Computed values

HfIrNb₂O₈ [Cmmm, #65], neutral Hf-on-Nb antisite (HfNb), 24-atom cell, chemical potentials of the pure elements by DFT (r2SCAN) (remark: doubtful) => formation energy -2.4 eV
BaCu₂In [R3̄m, #166], neutral Ba vacancy (VBa), 32-atom cell, chemical potentials of the pure elements by DFT (r2SCAN) => formation energy 2.5 eV
CoCu₂Ni [P3m1, #156], neutral Ni vacancy (VNi), 36-atom cell, chemical potentials of the pure elements by r2SCAN+rVV10 (remark: doubtful: it includes the strain energy of another functional's geometry) => formation energy 1.7 eV
TiSn2PtSe8 [P2/m], neutral Se vacancy (next to 1 Sn and 2 Ti), 24-atom cell, from the pure elements by hybrid DFT (HSE06) (remark: doubtful: it includes the strain energy of another functional's geometry) => formation energy 1.3 eV